Simulation summary

Pd$_{6}$S(11$\bar{2}$3) slab (space group P$\bar{3}$1c, No. 163) / DFT-r2SCAN / surface energy 1.30 J/m2
Zr3BeO (space group Cmcm), (011) surface / DFT-r2SCAN / surface energy 1.94 J/m2
CdCsLuTe$_{3}$(010) slab (space group Cmcm, No. 63) / r2SCAN+rVV10 (remark: may be polar) / surface energy 0.63 J/m2
Hf4Al2CN (space group P-3m1), (10-10) surface / DFT-r2SCAN / surface energy 1.82 J/m2
CuF$_{32}$Hg$_{7}$Rb$_{16}$(110) slab (space group Pmmm, No. 47) / DFT-r2SCAN / surface energy 0.25 J/m2
Co$_{2}$Ge$_{2}$Ni(010) slab (space group Pmma, No. 51), nonmagnetic calculation / DFT-PBEsol / surface energy 1.98 J/m2
Cd3InSbTe3 (space group R3m), (01-12) surface / r2SCAN+rVV10 / surface energy 0.43 J/m2
As$_{16}$Be$_{8}$Sn$_{7}$Ti(105) slab (space group I$\bar{4}$, No. 82) / DFT-r2SCAN / surface energy 0.90 J/m2
Y2ReAl3 (space group P63/mmc), (10-10) surface / r2SCAN+rVV10 / surface energy 1.55 J/m2
SrPtSn (space group Pnma), (100) surface / DFT-r2SCAN / surface energy 0.89 J/m2
Ga$_{4}$Ti$_{5}$(11$\bar{2}$2) slab (space group P6$_{3}$/mcm, No. 193) / DFT-r2SCAN / surface energy 1.73 J/m2
CuLi$_{2}$Sn(331) slab (space group F$\bar{4}$3m, No. 216) / DFT-r2SCAN / surface energy 0.82 J/m2
Ta3Nb2Ge4 (space group P21/c), (10-1) surface / DFT-r2SCAN / surface energy 1.66 J/m2
Mo$_{2}$Si(321) slab (space group I4/mcm, No. 140) / DFT-r2SCAN / surface energy 2.68 J/m2
Mn2NbS6 (space group C2/m), (001) surface / DFT-r2SCAN / surface energy 0.04 J/m2
Pt$_{9}$SbSc$_{2}$(111) slab (space group P4/mmm, No. 123) / r2SCAN+rVV10 / surface energy 2.14 J/m2